Computed values

We ran DFT (r2SCAN) on orthorhombic CaHfS3 [Pnma] and found that its net magnetic moment is 0.00 μB per atom.